Calculated properties

Q: What does r2SCAN + SOC give for p-type conduction in CIPS (CuInP2S6) (space group Cc, No. 9)?
A: The S (600 K, doping 1e+18 cm⁻³) is 730 μV K⁻¹, the S (600 K, doping 1e+19 cm⁻³) is 532 μV K⁻¹, the S (600 K, doping 1e+20 cm⁻³) is 336 μV K⁻¹ and the S (600 K, doping 1e+21 cm⁻³) is 154 μV K⁻¹.

Task: estimate the r2SCAN result for calcite-type ScBO3.
Answer: vibrational frequency with the highest IR intensity 1212 cm-1, maximum IR mode intensity 2880 km/mol, sum of IR intensities 5541 km/mol and max. polar LO freq. 1383 cm-1

Task: estimate the r2SCAN+U result for double perovskite Ca2FeOsO6 (space group P21/c) (at 600 K).
Answer: frequency ω at which the normalized cumulative κL of 100 nm grains reaches 50% 81 cm-1 and frequency ω at which the normalized cumulative κL of 100 nm grains reaches 90% 233 cm-1

Q: What does HSE06 + SOC give for p-type conduction in TiFeRhAl (space group F-43m, No. 216)?
A: The S (900 K, doping 1e+18 cm⁻³) is 646 μV K⁻¹, the S (900 K, doping 1e+19 cm⁻³) is 468 μV K⁻¹, the S (900 K, doping 1e+20 cm⁻³) is 276 μV K⁻¹ and the S (900 K, doping 1e+21 cm⁻³) is 122 μV K⁻¹.

Task: estimate the r2SCAN result for hcp Fe (remark: has imaginary modes; without LO-TO splitting).
Answer: maximum zone-center phonon frequency (no LO-TO splitting) 322 cm-1

Q: What does r2SCAN give for SrGa2P2 (space group P63/mmc, No. 194)?
A: The phonon cut-off frequency ν_max is 345 cm-1, the maximum ωLO(Γ) is 345 cm-1, the phonon band center is 197 cm-1, the equivalent Debye temperature for the first phonon frequency moment is 378 K, the largest gap in the phonon spectrum is 16 cm-1 and the phonon zero-point energy EZP is 36.6 meV/atom.

Task: estimate the r2SCAN+rVV10 result for CsTbCdSe3 (space group Cmcm, No. 63).
Answer: mean Cs on-site force constant 26 N/m, mean Tb on-site force constant 104 N/m, mean Cd on-site force constant 105 N/m and mean Se on-site force constant 94 N/m

Task: estimate the HSE06 + SOC result for holes in KAlH4P4O14 (space group P-1).
Answer: S (600 K, doping 1e+18 cm⁻³) 781 μV K⁻¹, S (600 K, doping 1e+19 cm⁻³) 582 μV K⁻¹, S (600 K, doping 1e+20 cm⁻³) 384 μV K⁻¹ and S (600 K, doping 1e+21 cm⁻³) 182 μV K⁻¹